DFT results

HSE predicts that Ga$_{3}$Ag$_{2}$Ba (P6/mmm, no. 191) has a formation energy of -0.29 eV per atom.